First-principles data

formula & case & method & remark & result \\
\hline
gaseous NiCp2 & 10 Pa in 100 Pa of N2 & unimolecular rate theory on CCSD(T)//PBE0-D3(BJ) & the same calculation in ωB97M-V missed its lab check on main-group rates & log10 of an upper bound on the total one-step unimolecular decomposition rate in s⁻¹ (100 °C) -31.5; log10 of an upper bound on the total one-step unimolecular decomposition rate in s⁻¹ (200 °C) -20.6; log10 of an upper bound on the total one-step unimolecular decomposition rate in s⁻¹ (300 °C) -13.5; log10 of an upper bound on the total one-step unimolecular decomposition rate in s⁻¹ (400 °C) -8.5; temperature at which an upper bound on the total one-step unimolecular decomposition rate reaches 0.01 s⁻¹ 600 °C \\
gaseous SiBr3N(CH3)2 & partial pressure 10 Pa in 100 Pa of N$_2$ & unimolecular rate theory on PBE0-D3(BJ) & the same calculation in ωB97M-V missed its lab check on main-group rates & log10 of an upper bound on the total one-step unimolecular decomposition rate in s⁻¹ (100 °C) -28.9; log10 of an upper bound on the total one-step unimolecular decomposition rate in s⁻¹ (200 °C) -19.2; log10 of an upper bound on the total one-step unimolecular decomposition rate in s⁻¹ (300 °C) -12.4; log10 of an upper bound on the total one-step unimolecular decomposition rate in s⁻¹ (400 °C) -7.7; temperature at which an upper bound on the total one-step unimolecular decomposition rate reaches 0.01 s⁻¹ 580 °C \\
gaseous CH3CH2NHCH3 & partial pressure 10 Pa in 100 Pa of N$_2$ & unimolecular rate theory on r²SCAN-D4//PBE0-D3(BJ) & the same calculation in ωB97M-V missed its lab check on main-group rates & log10 of an upper bound on the total one-step unimolecular decomposition rate in s⁻¹ (100 °C) -23.6; log10 of an upper bound on the total one-step unimolecular decomposition rate in s⁻¹ (200 °C) -14.6; log10 of an upper bound on the total one-step unimolecular decomposition rate in s⁻¹ (300 °C) -8.7; log10 of an upper bound on the total one-step unimolecular decomposition rate in s⁻¹ (400 °C) -4.6; temperature at which an upper bound on the total one-step unimolecular decomposition rate reaches 0.01 s⁻¹ 485 °C \\
gaseous MoOBr2 & 10 Pa in 100 Pa of N2 & unimolecular rate theory on ωB97M-V//PBE0-D3(BJ) & this method missed its lab check on main-group rates & log10 of an upper bound on the total one-step unimolecular decomposition rate in s⁻¹ (100 °C) -36.3; log10 of an upper bound on the total one-step unimolecular decomposition rate in s⁻¹ (200 °C) -26.0; log10 of an upper bound on the total one-step unimolecular decomposition rate in s⁻¹ (300 °C) -19.4; log10 of an upper bound on the total one-step unimolecular decomposition rate in s⁻¹ (400 °C) -14.8 \\
gaseous CH3 & partial pressure 10 Pa in 100 Pa of N$_2$ & unimolecular rate theory on PBE0-D3(BJ) & the same calculation in ωB97M-V missed its lab check on main-group rates & log10 of an upper bound on the total one-step unimolecular decomposition rate in s⁻¹ (100 °C) -51.6; log10 of an upper bound on the total one-step unimolecular decomposition rate in s⁻¹ (200 °C) -38.4; log10 of an upper bound on the total one-step unimolecular decomposition rate in s⁻¹ (300 °C) -29.8; log10 of an upper bound on the total one-step unimolecular decomposition rate in s⁻¹ (400 °C) -23.7 \\
gaseous CH2CHCHO & partial pressure 10 Pa in 100 Pa of N$_2$ & unimolecular rate theory on r²SCAN-D4//PBE0-D3(BJ) & the same calculation in ωB97M-V missed its lab check on main-group rates; faster routes may be missing & log10 of an upper bound on the total one-step unimolecular decomposition rate in s⁻¹ (100 °C) -30.8; log10 of an upper bound on the total one-step unimolecular decomposition rate in s⁻¹ (200 °C) -20.7; log10 of an upper bound on the total one-step unimolecular decomposition rate in s⁻¹ (300 °C) -14.1; log10 of an upper bound on the total one-step unimolecular decomposition rate in s⁻¹ (400 °C) -9.6; temperature at which an upper bound on the total one-step unimolecular decomposition rate reaches 0.01 s⁻¹ 705 °C \\
gaseous cyclo[CH2CH2CH2CH2CH2CH2CH2CH2] & partial pressure 10 Pa in 100 Pa of N$_2$ & unimolecular rate theory on r²SCAN-D4//PBE0-D3(BJ) & the same calculation in ωB97M-V missed its lab check on main-group rates; faster routes may be missing & log10 of an upper bound on the total one-step unimolecular decomposition rate in s⁻¹ (100 °C) -33.8; log10 of an upper bound on the total one-step unimolecular decomposition rate in s⁻¹ (200 °C) -23.0; log10 of an upper bound on the total one-step unimolecular decomposition rate in s⁻¹ (300 °C) -15.9; log10 of an upper bound on the total one-step unimolecular decomposition rate in s⁻¹ (400 °C) -10.9; temperature at which an upper bound on the total one-step unimolecular decomposition rate reaches 0.01 s⁻¹ 700 °C \\
gaseous CH3NH2 & partial pressure 10 Pa in 100 Pa of N$_2$ & unimolecular rate theory on r²SCAN-D4//PBE0-D3(BJ) & the same calculation in ωB97M-V missed its lab check on main-group rates & log10 of an upper bound on the total one-step unimolecular decomposition rate in s⁻¹ (100 °C) -29.0; log10 of an upper bound on the total one-step unimolecular decomposition rate in s⁻¹ (200 °C) -19.8; log10 of an upper bound on the total one-step unimolecular decomposition rate in s⁻¹ (300 °C) -13.9; log10 of an upper bound on the total one-step unimolecular decomposition rate in s⁻¹ (400 °C) -9.8; temperature at which an upper bound on the total one-step unimolecular decomposition rate reaches 0.01 s⁻¹ 745 °C \\
gaseous HCN & partial pressure 10 Pa in 100 Pa of N$_2$ & unimolecular rate theory on CCSD(T)//PBE0-D3(BJ) & the same calculation in ωB97M-V missed its lab check on main-group rates; a large T1 diagnostic & log10 of an upper bound on the total one-step unimolecular decomposition rate in s⁻¹ (100 °C) -62.9; log10 of an upper bound on the total one-step unimolecular decomposition rate in s⁻¹ (200 °C) -47.5; log10 of an upper bound on the total one-step unimolecular decomposition rate in s⁻¹ (300 °C) -37.4; log10 of an upper bound on the total one-step unimolecular decomposition rate in s⁻¹ (400 °C) -30.4 \\
gaseous WBr5 & partial pressure 10 Pa in 100 Pa of N$_2$ & unimolecular rate theory on CCSD(T)//PBE0-D3(BJ) & the same calculation in ωB97M-V missed its lab check on main-group rates; spin-orbit coupling is treated only roughly & log10 of an upper bound on the total one-step unimolecular decomposition rate in s⁻¹ (100 °C) -10.4; log10 of an upper bound on the total one-step unimolecular decomposition rate in s⁻¹ (200 °C) -4.8; log10 of an upper bound on the total one-step unimolecular decomposition rate in s⁻¹ (300 °C) -1.4; log10 of an upper bound on the total one-step unimolecular decomposition rate in s⁻¹ (400 °C) 0.7; temperature at which an upper bound on the total one-step unimolecular decomposition rate reaches 0.01 s⁻¹ 280 °C \\
gaseous Co(CO)4 & partial pressure 10 Pa in 100 Pa of N$_2$ & unimolecular rate theory on PBE0-D3(BJ) & the same calculation in ωB97M-V missed its lab check on main-group rates & log10 of an upper bound on the total one-step unimolecular decomposition rate in s⁻¹ (100 °C) 3.0; log10 of an upper bound on the total one-step unimolecular decomposition rate in s⁻¹ (200 °C) 2.6; log10 of an upper bound on the total one-step unimolecular decomposition rate in s⁻¹ (300 °C) 4.2; log10 of an upper bound on the total one-step unimolecular decomposition rate in s⁻¹ (400 °C) 5.1 \\
gaseous O2 & partial pressure 10 Pa in 100 Pa of N$_2$ & unimolecular rate theory on CCSD(T)//PBE0-D3(BJ) & the same calculation in ωB97M-V missed its lab check on main-group rates; the program warned about an electronic state & log10 of an upper bound on the total one-step unimolecular decomposition rate in s⁻¹ (100 °C) -59.2; log10 of an upper bound on the total one-step unimolecular decomposition rate in s⁻¹ (200 °C) -45.3; log10 of an upper bound on the total one-step unimolecular decomposition rate in s⁻¹ (300 °C) -36.2; log10 of an upper bound on the total one-step unimolecular decomposition rate in s⁻¹ (400 °C) -29.8 \\